Computed values

amorphous Ga-Zn oxide (Ga:Zn = 2:1), O atom (bonded to 2 Ga and 1 Zn; 2.87 Å from the defect) at interstitial H (charge -1; as a hydroxyl; nearest metals Zn at 2.3 Å, Ga at 2.4 Å, Ga at 2.5 Å, Ga at 2.7 Å and Ga at 2.8 Å); HSE06 on r²SCAN geometries (remark: such values missed their lab check; a learned potential made the glass; metals trap two of the electrons; includes a lasting rearrangement of the glass); ¹⁷O C_Q: 5.21 MHz
amorphous phase of In-Ga-Zn-O with 2:1:1 cation stoichiometry, O atom (neighbours In at 2.04 Å (which has 4 O), In at 2.16 Å (5 O), In at 2.17 Å (6 O)), defect-free, melt-quenched sample 7, broadened by 1 eV, energy scale aligned to the experimental peak of ZnO; LAK with a full core hole on r²SCAN geometries (remark: not checked against measurements; a learned potential made the glass); σ_peak (O K-edge absorption, 1st of 4 peaks): 0.84 Mb; σ_abs at O K-edge peak 2 of 4: 0.73 Mb; O K-edge XANES peak cross-section (peak 3 of 4): 0.50 Mb; cross section at the 4th of 4 maxima in the O K-edge XANES: 0.44 Mb
wurtzite AlN co-doped with Ca (8.33% of cation sites) and Zr (8.33% of cation sites), (0001) film, εxx = εyy = +1%, single SQS cell (Al₄₀Ca₄Zr₄N₄₈), lowest unconstrained switching pathway found, 48 f.u. switched; r²SCAN+rVV10; VTS per cation: 22.91 Å^3; lattice parameter ratio c/a of the transition-state structure: 1.557; theoretical bandgap energy (at the transition state): 2.8 eV
the reaction Si3H8* → SiH3SiH2SiH2* + H* on Si-terminated tetragonal MoSi2(112) precovered with 5.6 I per nm², 1.24 nm² cell; r²SCAN+rVV10//rev-vdW-DF2 (remark: the same calculation in rev-vdW-DF2 missed its lab check on clean surfaces' barriers; the surface itself rearranges; the layer rearranges into a higher form than its reference, and a lower one may exist; the barrier may be far too high, as the path may not begin at the reactant's lowest pose; the search may have missed a lower arrangement of the layer); reverse activation barrier from the separately adsorbed products: 1.25 eV
ligand-exchange pathway from MoO₂F₂ + BCl₃ to MoO₂ClF + BCl₂F in the gas phase; r²SCAN-D4//ωB97X-D3(BJ) (remark: not checked against measurements); ΔH_rxn at 298 K: -59.1 kJ mol⁻¹
baddeleyite (ZrO₂), As dopant on an O site (AsO), O site with Zr coordination number 3 and average bond distance 2.09 Å, supercell moment 0 μB for charge +3, 1 μB for charge +2, metastable atomic arrangement for charge +3; HISS (remark: it has rearranged away from the named sites; one charge is never the lowest (negative U); such values missed their lab check); Franck–Condon relaxation energy in charge state +3 after a vertical transition from charge state +2: 1.84 eV; Huang-Rhys parameter for charge state +3, from the relaxed geometry of charge state +2: 35; effective vibrational energy ħΩ of the charge +3 state along the +3/+2 configuration coordinate: 48 meV; Franck–Condon relaxation energy in charge state +2 after a vertical transition from charge state +3: 1.52 eV; Huang-Rhys parameter for charge state +2, from the relaxed geometry of charge state +3: 54; effective vibrational energy ħΩ of the charge +2 state along the +3/+2 configuration coordinate: 25 meV
aqueous conversion of [Co(C2H3O2)3(H2O)3]⁻ (octahedral, quartet, ligand bound by 3 carboxyl O) to [Co(C2H3O2)3(H2O)2]⁻ (octahedral, quartet, ligand bound by 4 carboxyl O), balanced by liquid water; ligand, in any protonation state: acetate; LC-ωPBE-D3(BJ)/SMD//B3LYP-D4 with no outer waters (remark: not checked against measurements); standard free energy change ΔG° at 25 °C: -4.4 kJ mol⁻¹
4H-SiC, Sc dopant on a Si site adjacent to the C self-interstitial (Sc_Si–Cᵢ), 4H polytype, charge -2, spin 1/2, on the quasi-cubic site of Si, about Cs symmetry, nucleus: Si with 4 C at 1.86 to 1.89 Å, 4.41 Å from the atom with the most spin, mean of 2 alike; DD-PBE0 on HSE06 geometries; net spin within the atom's Voronoi cell: 0.010 electrons
ordered In₀.₅Al₀.₅P [#115], interstitial K atom (Kᵢ); DFT (r2SCAN); Bader charge of the K atom in charge state +1: 0.61 e
alpha-quartz SiO2 [P3221], C on Si's site next to interstitial K, in its lowest form at each charge; hybrid DFT (HSE06) (remark: depends on the cell's size; not checked against measurements); trace of the relaxation volume tensor for q = +1, EF at the VBM: -18.2 Å^3; relaxation volume ΔV_rel of the +1 charge state, Fermi energy at the conduction band edge: -1.4 Å^3; dE_f/dε_∥ ((001) biaxial strain, tension positive, charge state +1, EF = E_VBM): 31 meV/%; dE_f/dε for uniaxial stress ∥ [100] (ε > 0 in tension, q = +1, EF = E_VBM, min. over orientations): -25 meV/%; upper limit over orientations of the formation energy vs. tensile strain slope, uniaxial stress along [100], charge +1, Fermi energy at the valence band edge: 45 meV/%
gaseous Hf(OMe)4(py), name: tetramethoxo(pyridine)hafnium; ωB97M-V//ωB97X-D3(BJ); O 2p character of the orbital vacated on vertical ionization: 79 %; H 1s character of the orbital vacated on vertical ionization: 13 %; C 2p character of the orbital vacated on vertical ionization: 5 %; RMS radius of the orbital vacated by vertical ionization: 2.4 Å
clean (110) surface of tungsten, one impact of a neutral 25 eV Kr atom, normal incidence, aimed 0.1 Å from the topmost W atom, impact parameters 0.10 Å to top-layer W and 1.48 Å to W lying 2.1 Å below the top, slab temperature 0 K, depth measured from the topmost host atom (negative above it); r²SCAN molecular dynamics (remark: one trajectory, not a mean); projectile depth position (t = 61.9 fs): -1.96 Å; projectile depth position (t = 79.8 fs): -2.60 Å; projectile depth position (t = 97.1 fs): -3.24 Å; projectile depth position (t = 114.2 fs): -3.89 Å
bare IrO2(110), etch step Cl2(g) → 2 Cl (each on 1 Ir) (Cl2 breaking its Cl-Cl bond), 1.20 nm² cell; rev-vdW-DF2//r²SCAN+rVV10 (remark: not checked against measurements; a structure isn't fully relaxed); reaction energy of the same dissociation from separated reactants to the lowest-energy product found (bonding may differ from the equation): -3.95 eV
Al₈Mo₃ [#12], interstitial O atom adjacent to an Al-site vacancy (Oᵢ–V_Al), V_Al(4i) whose nearest neighbor is Mo at 2.55 Å, β = 101°; DFT (r2SCAN) (remark: not checked against measurements); ΔEf relative to the most stable O site (Al-rich limit set by E_f = 0 for a native defect): 3.48 eV; ΔEf relative to the most stable O site (Mo-rich limit set by E_f = 0 for a native defect): 0.93 eV; formation energy relative to the most stable O site, at the midpoint of the chemical potential range: 1.58 eV
luzonite Ga3AlAs4 [P-43m], Zn on Ga's site, an ordered alloy; DD-RSH-CAM (remark: this method missed its lab check); highest thermodynamically stable charge state: 0.00 e; lowest stable charge state: -1 e
otherwise clean Ge(001)-(2×1) surface, reaction F* + H* → HF(g) (recombinative desorption) at the two atoms of one dimer (Ge-F and Sn-H), 2.56 nm² simulation cell; r²SCAN+rVV10; ΔE_ZPE of activation: -0.07 eV; zero-point correction to ΔE_rxn, to the separated products: 0.02 eV
AlN (0001) surface, H-covered, reaction N2H4(g) + H* → N2H3* + H2(g) (exchange with a surface group; the molecule's H atom bonds to the surface group's H atom, and the rest of the molecule stays on the surface) at a surface Al atom, 3/4-monolayer H on the top-layer atoms, 1.00 nm² in-plane cell; rev-vdW-DF2//r²SCAN+rVV10 (remark: not checked against measurements; includes a rearrangement of the surface); energy change on reactant adsorption (adsorbed minus separated): -3.29 eV
sandwich of m-phase HfO₂(010) between molybdenum (110) slabs (oxygen content raised by 5.6 atoms per nm²), Mo atom (bonded to 1 N at 1.90 Å and 10 Mo at 2.59 to 3.36 Å; bonded to the added N; in the electrode's outer plane) at N on O's site (1.7 Å into the monoclinic HfO2(010) from the electrode's outer plane) in a stack; LAK ΔSCF on r²SCAN geometries (remark: atoms' shifts narrowly missed their lab check; one small model of the interface); ΔBE (Mo 3d, same atom, with defect minus without): 0.13 eV
NH₂/H-terminated Si(100)-(2×1) (one of each per dimer, all NH₂ on the same side of the dimer row), C atom (bonded to 2 H, C and Ga; one of 3 alike) of intact adsorbed GaEt3, θ = 0.85 nm⁻²; r²SCAN+rVV10; carbon–hydrogen bond length: 1.10 Å; bond distance R(C–C): 1.53 Å; carbon–gallium bond length: 2.00 Å; height above the topmost non-hydrogen atom of the adsorbate-free surface: 1.7 Å
a-In-Ga-O (cation ratio In:Ga = 1:5), O atom (of a hydroxyl; neighbours Ga at 1.87 Å (which has 4 O), Ga at 2.06 Å (5 O); H at 0.972 Å; 0.97 Å from the defect) at interstitial H (charge +1; as a hydroxyl; nearest metals Ga at 2.4 Å, Ga at 2.5 Å, Ga at 2.6 Å, Ga at 2.8 Å and Ga at 3.1 Å); LAK ΔSCF on r²SCAN geometries (remark: a learned potential made the glass; includes a lasting rearrangement of the glass; without the cell's charged background, about 0.2 eV higher per unit of positive charge); O 1s XPS binding energy shift vs. the mean over O atoms in the defect-free film: 1.18 eV
bare zinc-blende ZnS(110), C atom (bonded to 3 H and C) of intact adsorbed EtSH, coverage 0.82 per nm²; r²SCAN+rVV10; carbon–hydrogen bond length: 1.09 Å; bond distance R(C–C): 1.51 Å; height above the topmost non-hydrogen atom of the adsorbate-free surface: 3.4 Å
gas-phase oxidative addition Ir(EtCp)(CO) + SiH4 → IrH(EtCp)(SiH3)(CO); ωB97M-V//ωB97X-D3(BJ) (remark: this method missed its lab check on transition metals' reaction enthalpies; strong spin-orbit coupling is left out); ΔH_rxn at 298 K: -295.7 kJ mol⁻¹; reaction free energy ΔG at 100 °C and 1 bar: -232.2 kJ mol⁻¹; reaction free energy ΔG at 200 °C and 1 bar: -215.3 kJ mol⁻¹; reaction free energy ΔG at 300 °C and 1 bar: -198.5 kJ mol⁻¹; reaction free energy ΔG at 400 °C and 1 bar: -181.9 kJ mol⁻¹
MgO, Hf dopant on a Mg site (HfMg), charge +1, spin 1/2, about D4h symmetry, nucleus: O with 5 Mg at 2.07 to 2.14 Å and 1 Hf at 2.17 Å, 2.17 Å from the atom with the most spin, mean of 4 alike; hybrid DFT (HSE06); oxygen-17 hyperfine interaction tensor eigenvalue closest to zero: 6.51 MHz; intermediate-magnitude principal value of the ¹⁷O hyperfine tensor: 7.53 MHz; ¹⁷O A-tensor eigenvalue of largest magnitude: -14.8 MHz; core contribution to the ¹⁷O Fermi contact term: 4.03 MHz
a-Ga₂O₃, O atom (bonded to 3 Ga; 3.37 Å from the defect) at interstitial H (charge -1; as a hydroxyl; nearest metals Ga at 2.5 Å, Ga at 2.5 Å, Ga at 2.8 Å, Ga at 2.9 Å and Ga at 3.1 Å); HSE06 on r²SCAN geometries (remark: such values missed their lab check; a learned potential made the glass; metals trap two of the electrons); ¹⁷O C_Q: 4.98 MHz
clean GaSb(110), etch step *GaCl + HCl(g) → *GaCl-Cl + H (on 1 Sb) (HCl splitting its H-Cl bond; once the site has reacted with 1 HCl), lateral cell size: 1.58 nm²; HSE06-D3(BJ)//r²SCAN+rVV10 (remark: not checked against measurements; a higher saddle may lie on the way; other bonds change too; the product isn't quite the equation's; the saddle covers only a later part of the step; the saddle covers only part of the step); Ea,rev: 0.63 eV
beta-Si₃N₄ [#176], Al dopant on a Si site adjacent to an Al dopant on a Si site (AlSi–AlSi), charge -1, spin 1/2, about Cs symmetry, nucleus: Al with 4 N at 1.81 to 1.87 Å, part of the defect, 1.87 Å from the atom with the most spin, mean of 2 alike; DD-PBE0 on HSE06 geometries (remark: the isotropic part lacks core polarization); ²⁷Al isotropic hyperfine coupling constant: -23.5 MHz; b(²⁷Al) = (A∥ − A_iso)/2: 0.50 MHz
a-Ga-Zn-O (cation ratio Ga:Zn = 5:1), O atom (bonded to 3 Ga; 2.72 Å from the defect) at interstitial H (charge -1; as H on metal; nearest metals Zn at 1.7 Å, Ga at 1.7 Å, Zn at 2.8 Å, Ga at 3.1 Å and Ga at 3.1 Å); HSE06 on r²SCAN geometries (remark: such values missed their lab check; a learned potential made the glass; usually not the lowest form at this charge); ¹⁷O C_Q: 5.63 MHz
orthorhombic (oIII, Pca2_1) Hf₀.₅Zr₀.₅O₂ with 1.56% of its oxygen sites left vacant without charge compensation, epitaxially strained to the (111) plane of the polar phase at -2% biaxial strain, in its own lowest-energy orientation, single Hf₁₆Zr₁₆O₆₃ SQS; DFT (LDA) (remark: not checked against measurements); shortest lattice parameter of the pseudocubic cell: 4.968 Å; intermediate pseudo-cubic cell parameter: 4.969 Å; length of the longest pseudocubic cell edge: 5.151 Å
a-Ga-Zn-O (cation ratio Ga:Zn = 1:1), Ga atom (with a share of the trapped electrons; neighbours O at 1.86, 1.92 and 1.96 Å; nearest metal Zn at 2.44 Å; 3.38 Å from the defect) at interstitial H (charge -1; as a hydroxyl; nearest metals Zn at 2.2 Å, Zn at 2.3 Å, Ga at 2.4 Å, Ga at 2.5 Å and Zn at 2.6 Å); DFT (r2SCAN) (remark: a learned potential made the glass; metals trap two of the electrons; includes a lasting rearrangement of the glass); increase in s-electron count within the atomic sphere relative to the same atom without the defect: 0.11
TaC [Fm-3m], free-standing 0.89 nm thick (100) film, 4 atomic layers, 300 K, current along [001]; RPBE on rescaled r²SCAN geometries (remark: not checked against measurements); ballistic conductance per unit width at E − EF = -0.2 eV: 9.73 G₀/nm; ballistic conductance per unit width at E − EF = -0.1 eV: 10.0 G₀/nm; ballistic conductance per unit width at E − EF = +0.1 eV: 10.6 G₀/nm; ballistic conductance per unit width at E − EF = +0.2 eV: 10.9 G₀/nm
hydroxylated w-ZnO(0001) with a bridging OH coverage of 5.6 nm⁻², O atom (in C4H13N2OSn; bonded to H and Sn, and to Zn of the surface; donating an H bond to O) of the adsorbed product of the step O-Sn(NMe2)3* + H2O → O-Sn(NMe2)2(OH)* + HNMe2 (earlier: Sn(NMe2)4 binds at O-H and loses NMe2 as HNMe2), θ = 0.92 nm⁻²; r²SCAN on r²SCAN+rVV10 geometries (remark: the slab has an unscreened polarization field; the product may have lower forms); O Bader charge (ground state): -1.29 e; atoms-in-molecules (AIM) charge on O with the core vacancy present and its charge counted: -0.86 e; Bader electron gain ΔN of the adsorbate in response to core ionization (overestimates the transferred charge): 0.27
ordered Hf₀.₅Zr₀.₅O₂ [#7], Al dopant on a Hf site adjacent to a N dopant on an O site (AlHf–NO), polar orthorhombic phase, Hf and Zr in alternate (001) planes, charge -1, spin 1/2, on the O site with 2 Hf and 1 Zr at a mean 2.11 Å, about C1 symmetry, nucleus: O with 2 Hf at 2.02 to 2.16 Å and 1 Zr at 2.16 Å, 2.69 Å from the atom with the most spin; hybrid DFT (HSE06) (remark: this charge is never the stable one); PAW-sphere p spin population of the atom: 0.035 electrons